First-principles data

Task: estimate the GGA-PBEsol result for MgPbHgSnTe4 [P2/m] (remark: doubtful: differences from other cells or methods may come from unequal k-meshes, smearings or other settings; without LO-TO splitting).
Answer: maximum zone-center phonon frequency (no LO-TO splitting) 179 cm⁻¹

Task: estimate the HSE result for SrRu2GeAs [I4mm] (+3% biaxial strain in the (001) plane).
Answer: computed bandgap energy 0.00 eV

Task: estimate the r²SCAN result for KTlS3 [Cmc2_1] (+1.12% shear strain between [001] and [010]).
Answer: average nearest-neighbor distance 2.515 Å, min. K–1NN distance 3.142 Å and distance from potassium to the furthest atom in its first coordination sphere 3.634 Å

Task: estimate the rVV10 result for molybdenum trioxide-II [P2_1/m] (+3% biaxial strain in the (001) plane).
Answer: strain-induced change in total energy 13.11 meV atom⁻¹ and avg. in-plane stress (+ = tension) 5.086 GPa

Q: What does M08-SO give for B2NP [I-42d]?
A: The computed Eg^dir is 5.843 eV.

Task: estimate the HSE result for Ir3Si2Al [P4/mmm].
Answer: lowest zone-center optical phonon frequency (negative if imaginary) 15.66 cm⁻¹

Q: What does WC give for SrGa2Bi [P4/mmm] (on the lattice of SrSn2Bi) (remark: doubtful)?
A: The avg. Fermi velocity vF is 5.849 10⁵ m/s.

Q: What does MACE-MPA-0 (machine-learned potential) give for Cu3Al [I4/mmm] (on the lattice of Co3Al) (remark: without LO-TO splitting)?
A: The maximum zone-center phonon frequency (no LO-TO splitting) is 337 cm⁻¹.

Task: estimate the GGA-PBEsol result for CsCl-type barium telluride (-1% biaxial strain in the (001) plane).
Answer: strain-induced change in total energy 2.352 meV atom⁻¹ and avg. in-plane stress (+ = tension) -0.980 GPa

Q: What does MS2 give for CrMoNi8 [P4/m]?
A: The near-Fermi-level density of states (DOS, window half-width ≈ 0.4 eV) is 1.179 states/eV per atom.

Q: What does vdW-DF3-opt1 give for AlB2N2P [I-4m2] (at 10 GPa)?
A: The computed bandgap energy is 0.92 eV.

Q: What does HISS give for RhInO4 [P2_1/c]?
A: The polycrystalline shear modulus in the Voigt-Reuss-Hill approximation is 92.46 GPa, the VRH-averaged elastic modulus E is 242.1 GPa, the Poisson's ratio (Voigt–Reuss–Hill average) is 0.309, the longitudinal wave speed cL in a polycrystal is 6.952 km s⁻¹, the aggregate shear-wave velocity VS is 3.653 km s⁻¹ and the elastic Debye temperature θD is 542.7 K.